Calculated properties

Formula & Case & Functional & Remark & Result \\
\hline
a shorted capacitor of polar (Pca21) Hf0.5Zr0.5O2 (001) between Mo(110) electrodes & 8 cation planes thick, ordered alloy, bcc Mo strained to fit the film, abrupt single-domain model, polarization counted from cubic fluorite, with Zr in place of all the outermost cations at its top interface, at the top electrode & r2SCAN+rVV10 & this method missed its lab check; includes any change in the interface's bonding & change in the electron barrier on polarization switching (pointing away from the electrode minus toward it) -0.36 eV; effective screening length -0.029 Å \\
a shorted capacitor of polar (Pca21) Hf0.5Zr0.5O2 (001) between Ta-ended TaN(111) electrodes & 8 cation planes thick, ordered alloy, rock-salt TaN strained to fit the film, abrupt single-domain model, polarization counted from cubic fluorite, with 1 O removed for each outermost cation at its top interface, at the top electrode & r2SCAN+rVV10 & this method missed its lab check; an electrode reconstructed; includes any change in the interface's bonding & change in the electron barrier on polarization switching (pointing away from the electrode minus toward it) 1.03 eV; effective screening length 0.086 Å \\
W(110)/wz-Al0.67Sc0.33N(0001)/W(110) heterostructure under short-circuit conditions & 8 cation planes thick, ordered alloy with zigzag chains of the rarer cation, bcc W strained to fit the film, abrupt single-domain model, with 1 N added for each outermost cation at its top interface, at the top electrode & PBEsol with a finer k-mesh on r2SCAN+rVV10 geometries & the same calculation in r2SCAN+rVV10 missed its lab check; an electrode reconstructed; includes any change in the interface's bonding & change in the electron barrier on polarization switching (pointing away from the electrode minus toward it) 0.37 eV \\
polar Pca2_1 Hf0.5Zr0.5O2(001) slab between the O faces of two RuO2(100) electrodes shorted together & 8 cation planes thick, ordered alloy, rutile RuO2 strained to fit the film, abrupt single-domain model, polarization counted from cubic fluorite, with 1 O added for each outermost cation at its top interface, at the top electrode & spin-polarized r2SCAN+rVV10 on geometries relaxed without spin & the same calculation in r2SCAN+rVV10 missed its lab check; carriers spilled into the film in r2SCAN+rVV10, so barriers and fields reflect a pinned band edge, not the interface; sensitive to spin; includes any change in the interface's bonding & change in the electron barrier on polarization switching (pointing away from the electrode minus toward it) -1.27 eV \\
polar Pca2_1 Hf0.5Zr0.5O2(001) slab between the O faces of two IrO2(100) electrodes shorted together & 8 cation planes thick, ordered alloy, rutile IrO2 strained to fit the film, abrupt single-domain model, polarization counted from cubic fluorite, with 1/2 O removed and 1/2 F added for each outermost cation at its top interface, at the bottom electrode & LDA on r2SCAN+rVV10 geometries & the same calculation in r2SCAN+rVV10 missed its lab check; an electrode reconstructed; includes any change in the interface's bonding & change in the electron barrier on polarization switching (pointing away from the electrode minus toward it) 1.93 eV \\
a shorted capacitor of polar (Pca21) Hf0.5Zr0.5O2 (111) between Rh(111) electrodes & 6 cation planes thick, ordered alloy, fcc Rh strained to fit the film, abrupt single-domain model, polarization counted from cubic fluorite, with 1/2 F added for each outermost cation at its top interface, at the top electrode & LDA on r2SCAN+rVV10 geometries & the same calculation in r2SCAN+rVV10 missed its lab check; rough, as the potential in the film isn't linear; includes any change in the interface's bonding & change in the electron barrier on polarization switching (pointing away from the electrode minus toward it) -0.34 eV \\
ferroelectric Pca2_1 HfO2(001) film sandwiched between Pd(111) electrodes under short-circuit conditions & 8 cation planes thick, fcc Pd strained to fit the film, abrupt single-domain model, polarization counted from cubic fluorite & r2SCAN+rVV10 & this method missed its lab check; the electrode is strained by up to 5.3%; an electrode reconstructed; includes any change in the interface's bonding & change in the electron barrier on polarization switching (pointing away from the electrode minus toward it) -0.75 eV; effective screening length -0.053 Å \\
ferroelectric Pca2_1 Hf0.5Zr0.5O2(001) film sandwiched between W(110) electrodes under short-circuit conditions & 8 cation planes thick, ordered alloy, bcc W strained to fit the film, abrupt single-domain model, polarization counted from cubic fluorite, with 1/2 O removed for each outermost cation at its top interface, at the bottom electrode & PBEsol on r2SCAN+rVV10 geometries & the same calculation in r2SCAN+rVV10 missed its lab check; includes any change in the interface's bonding & change in the electron barrier on polarization switching (pointing away from the electrode minus toward it) -0.52 eV \\